{"compound": "LiF2H", "space_group": "R-3m", "method": "HSEsol", "computed band gap [eV]": 10.42}
{"compound": "BaAg2Ge2", "space_group": "I4/mmm", "system": "+2.4% uniaxial strain along [100]", "method": "hybrid DFT (HSE06)", "computed band gap [eV]": 0.00}
{"compound": "MnIrPt6", "space_group": "I4/mmm", "system": "+2.4% biaxial strain in the (001) plane, other dimensions held", "method": "hybrid DFT (HSE06)", "computed band gap [eV]": 0.00}
{"compound": "MgHg7S4Se4", "space_group": "P3m1", "system": "-1.2% biaxial strain in the (11-20) plane", "method": "N12", "computed band gap [eV]": 0.00}
{"compound": "InAl4NSb4", "space_group": "I-4", "system": "at 1 GPa", "method": "DFT (r2SCAN)", "computed band gap [eV]": 0.76}
{"compound": "Hg3MgTe4", "space_group": "R3m", "method": "GAM", "computed band gap [eV]": 0.00}
{"compound": "TiNb3S8", "space_group": "P-3m1", "method": "rMS-RPBEl", "computed band gap [eV]": 0.00}
{"compound": "YTiPt6", "space_group": "P4/mmm", "method": "MGGAC", "computed band gap [eV]": 0.00}